Ga4SnS7 [Pc], Ga on Sn's site
functional: r2SCAN with HSE06 band edges
remark: further charges may be stable
zero phonon line (electron capture at charge 0): 1.81 eV
relaxation energy (electron capture at charge 0): 1.13 eV
mean phonon energy (electron capture at charge 0): 26 meV
lower bound on the Huang Rhys factor (electron capture at charge 0): 43.0
classical barrier to nonradiative capture (electron capture at charge 0): 0.10 eV
emission peak if radiative (electron capture at charge 0): 0.68 eV

tetragonal Mg6CdZnO8 [#123], H_i center, in the growth environment that most promotes this defect
functional: r2SCAN with HSE06 band edges
formation energy with Fermi level in mid gap: 2.10 eV

corundum (alumina), Zn_Al-Zr_Al associate
functional: HSE
binding energy (positive if they attract) (Zn_Al(+1) + Zr_Al(+1) → Zn_Al–Zr_Al(+2)): -0.17 eV
binding energy (positive if they attract) (Zn_Al(0) + Zr_Al(+1) → Zn_Al–Zr_Al(+1)): 0.28 eV
binding energy (positive if they attract) (Zn_Al(-1) + Zr_Al(+1) → Zn_Al–Zr_Al(0)): 0.72 eV
binding energy (positive if they attract) (Zn_Al(-1) + Zr_Al(0) → Zn_Al–Zr_Al(-1)): 0.23 eV

monoclinic hafnium oxide, Sn_Hf-Sr_Hf associate
functional: r²SCAN
remark: the host may rearrange around Sn_Hf–Sr_Hf(0)
metastable transition level above valence band (0/-1): 0.34 eV

La2OSeF2 [R-3m], (10-14) surface, ending in F over La, from the bulk band edges
functional: r²SCAN
electron affinity: 2.21 eV

cubic YSc3O6 [#206], N_O center, in the growth environment that most promotes this defect
functional: r2SCAN with HSE06 band edges
remark: further charges may be stable
formation energy with Fermi level at valence band top (charge +3): -1.44 eV
formation energy with Fermi level at valence band top (charge +2): -1.04 eV
formation energy with Fermi level at valence band top (charge +1): 0.65 eV
formation energy with Fermi level at valence band top (charge 0): 2.28 eV
formation energy with Fermi level at valence band top (charge -1): 4.44 eV

zincblende Ge0.5Si0.5, Ce_Si center
functional: r2SCAN with HSE06 band edges
unpaired electrons (charge +1): 1
unpaired electrons (charge 0): 2
unpaired electrons (charge -1): 1

monoclinic ZnTeI [#12]
functional: r2SCAN+rVV10
exfoliation energy: 16.4 meV/Å²
exfoliation energy: 86 meV/atom
layer ionisation energy: 5.37 eV

FeTi2(PO4)3 [R-3c], (10-14) surface, ending in O over TiO
functional: r²SCAN
surface energy: 0.58 J/m²

hexagonal NiNb4S8(10-10) surface [#194], top layer 2 Nb, then 4 S
functional: r²SCAN
tensile surface stress averaged over directions: 0.8 N/m

cubic ordered Cd0.75Zn0.25Se [#215], Li_Cd center
functional: HSE
remark: further charges may be stable
transition level above valence band (+1/0): 0.02 eV
transition level below conduction band (+1/0): 1.68 eV
transition level above valence band (0/-1): 0.11 eV
transition level below conduction band (0/-1): 1.59 eV

tetragonal CdBeS2 [#122], Cl_S center
functional: r2SCAN with HSE06 band edges
remark: further charges may be stable
transition level above valence band (+1/-1): 3.12 eV
transition level below conduction band (+1/-1): 0.41 eV

Cu2MnGeSe4 [Pmn21], (110) surface, ending in MnSe over CuSe
functional: r²SCAN
surface energy: 0.30 J/m²

orthorhombic CaLaTi2O6(100) surface [#31], top layer CaLaO2, then 2 O
functional: r²SCAN
work function: 1.93 eV

orthorhombic Sr2GdO4(101) surface [#55], top layer O, then O and Sr
functional: r²SCAN
moment within spheres of topmost atoms (O): 0.10 μB
moment within spheres of topmost atoms (Gd): 6.70 μB

monoclinic ZnSbN(001) surface [#8], top layer Sb, then Zn, Zn, Sb and N
functional: r2SCAN+rVV10
work function: 4.72 eV

orthorhombic Ba3AlO4F(011) surface [#62], top layer F, then Ba
functional: r²SCAN
filled surface states above valence top: 0.19 eV
tensile surface stress averaged over directions: 0.4 N/m

tetragonal Y2Hf2O5Se2 [#139], Mg_Y center, in the growth environment that most promotes this defect
functional: r2SCAN with HSE06 band edges
remark: further charges may be stable
formation energy with Fermi level in mid gap: 0.42 eV

fluorite calcium fluoride, La_Ca-O_F associate
functional: PBE0
remark: the host may rearrange around La_Ca–O_F(+2)
transition level above valence band (+2/+1): 2.03 eV

tetragonal Cd2GeSiP4 [#82], V_Ge center
functional: r2SCAN with HSE06 band edges
unpaired electrons (charge +2): 0.00
unpaired electrons (charge +1): 1
unpaired electrons (charge 0): 0.00
unpaired electrons (charge -1): 1
unpaired electrons (charge -2): 0.00
unpaired electrons (charge -3): 1

MgSnAsP [I212121], Sb on Sn's site
functional: r2SCAN+rVV10 with HSE06 band edges
emission width at 300 K (hole capture at charge 0): 0.26 eV

cation-ordered wurtzite Zn3WN4, V_W center
functional: r2SCAN with HSE06 band edges
remark: further charges may be stable
transition level above valence band (-1/-2): 3.13 eV
transition level below conduction band (-1/-2): 0.71 eV
transition level above valence band (-2/-3): 3.79 eV
transition level below conduction band (-2/-3): 0.06 eV
transition level above valence band (-3/-4): 3.82 eV
transition level below conduction band (-3/-4): 0.02 eV

tetragonal BaAu2O4 [#88], V_Au center
functional: r2SCAN with HSE06 band edges
unpaired electrons (charge +1): 0.00
unpaired electrons (charge 0): 1
unpaired electrons (charge -1): 0.00
unpaired electrons (charge -2): 1
unpaired electrons (charge -3): 0.00

Ti5Si4 [P41212], (100) surface, ending in Si over half a plane of Ti and Ti2Si
functional: r²SCAN
outer atoms move out from slab middle (Si): 0.05 Å